1. Mo segregating to the (21-31) twin boundary of hexagonal close-packed Ru, one solute per 0.93 nm² of boundary area: r2SCAN (remark: not checked against measurements; the host has moments that may be an artifact) FS segregation energy with the solute in its most stable site on either fracture surface, substitutional site in bulk Ru as zero (negative = bound) -0.33 eV